Sr2HfSnSe6 in P4mm; PBEsol; DOS near E_F (about ±0.2 eV) 0.361 states/eV per atom
TiSi in P213; r²SCAN+rVV10; DOS near E_F (about ±0.2 eV) 0.863 states/eV per atom
dimolybdenum nitride in P42/mnm; r2SCAN; DOS near E_F (about ±0.2 eV) 0.679 states/eV per atom
Zr5Tl in Amm2; r²SCAN-L; DOS near E_F (about ±0.2 eV) 1.180 states/eV per atom
niobium monoselenide in P63/mmc, at the lattice parameters of NbS; LDA; DOS near E_F (about ±0.2 eV) 0.594 states/eV per atom; ⟨v_F⟩ 5.644 10⁵ m/s
anti-CdI2-type dititanium oxide in P-3m1, sheared by +6.75% between the [0001] and [1-100] axes; LDA; DOS near E_F (about ±0.2 eV) 0.396 states/eV per atom; ⟨v_F⟩ 3.569 10⁵ m/s; energy difference ΔE with respect to the unstrained lattice 15.21 meV per atom; shearing stress (τ) 4.852 GPa
Ta3W2Ni in Cmmm; PBEsol; DOS near E_F (about ±0.2 eV) 0.887 states/eV per atom
CaRhInSn in Cmc21, under 2 GPa pressure; r2SCAN; DOS near E_F (about ±0.2 eV) 0.434 states/eV per atom; arithmetic mean of the Voigt and Reuss shear moduli 37.83 GPa; Hill-averaged Young's modulus 98.92 GPa; Poisson's ratio (Hill) 0.307; v_L (polycrystal) 4.341 km s⁻¹; S-wave velocity of the polycrystalline material 2.288 km s⁻¹
V2PdNi3 in P4/mmm; r2SCAN; DOS near E_F (about ±0.2 eV) 1.040 states/eV per atom; arithmetic mean of the Voigt and Reuss shear moduli 71.21 GPa; Hill-averaged Young's modulus 192.6 GPa; elastic stiffness coefficient c11 363.8 GPa; elastic stiffness coefficient c12 118.5 GPa; elastic stiffness coefficient c13 170.3 GPa
Sc2FeAl4Ga2 in I4/mmm; HSE06; DOS near E_F (about ±0.2 eV) 0.332 states/eV per atom; arithmetic mean of the Voigt and Reuss shear moduli 54.49 GPa; Hill-averaged Young's modulus 137.2 GPa; elastic stiffness coefficient c11 175.2 GPa; elastic stiffness coefficient c12 58.71 GPa; elastic stiffness coefficient c13 49.34 GPa
Lu3O in P63/mcm, (10-10)-plane biaxial strain: +1.6%; optB86b-vdW; DOS near E_F (about ±0.2 eV) 0.932 states/eV per atom
MgCoIrSn in F-43m; revTPSS; DOS near E_F (about ±0.2 eV) 0.425 states/eV per atom; ⟨v_F⟩ 5.143 10⁵ m/s; spin polarisation in the vicinity of the Fermi level 42.67 %; largest atomic spin magnetic moment 0.670 μB
ZrRu5Si4 in P4/mmm; LDA; DOS near E_F (about ±0.2 eV) 0.444 states/eV per atom
body-centered cubic gallium in Im-3m; r²SCAN-L; DOS near E_F (about ±0.2 eV) 0.410 states/eV per atom; ⟨v_F⟩ 15.82 10⁵ m/s; energy difference ΔE with respect to the Pa-3 phase 7.44 meV per atom
Co2PdSi2 in P4/mbm, (100)-plane biaxial strain: +2.4%; LDA (VWN); DOS near E_F (about ±0.2 eV) 0.570 states/eV per atom
titanium tritelluride in P4/mmm, (110)-plane biaxial strain: +1%; vdW-DF2; DOS near E_F (about ±0.2 eV) 0.752 states/eV per atom; ⟨v_F⟩ 5.319 10⁵ m/s; spin polarisation in the vicinity of the Fermi level 60.69 %; largest atomic spin magnetic moment 1.962 μB